{"compound": "ScCr2Co", "space_group": "Imma", "method": "DFT-r2SCAN", "mean atomic volume [Å^3/atom]": 14.3}
{"compound": "CoAlCrBSe6", "space_group": "P3", "method": "r2SCAN+rVV10", "remark": "the magnetic order is undecided", "total magnetic moment per atom [μ_B/atom]": 0.29}
{"compound": "orthorhombic ZnHf2O5", "space_group": "Pca21", "method": "DFT-r2SCAN", "mass per unit volume [g/cm3]": 9.25, "signed distance to the hull of all other phases (positive above) [meV atom⁻¹]": 32, "E_coh [eV/atom]": 6.78}
{"compound": "tetragonal Li2SrF4", "space_group": "I-4", "method": "r2SCAN+rVV10", "compression modulus [GPa]": 60}
{"compound": "orthorhombic VFeP", "space_group": "Pnma", "system": "(0 1 3) face", "method": "DFT-r2SCAN", "E_surf [J m-2]": 2.22}
{"compound": "trigonal AlTi3N5", "space_group": "P3m1", "method": "DFT-r2SCAN", "calculated electronic band gap [eV]": 0.00}
{"compound": "Rh3Te4", "space_group": "R-3", "system": "no spin", "method": "r2SCAN+rVV10", "ΔHf [eV/atom]": -0.34}
{"compound": "tetragonal Ni4Pd4Cu", "space_group": "I4mm", "method": "DFT-r2SCAN", "remark": "the magnetic order is undecided", "site magnetic moment (max.) [μ_B]": 1.03, "magnetization [T]": 0.43, "abs((N_↑ − N_↓)/(N_↑ + N_↓)) at EF [%]": 63, "energetic preference for ferromagnetism over the lowest-lying alternative ordering [meV per magnetic atom]": 2}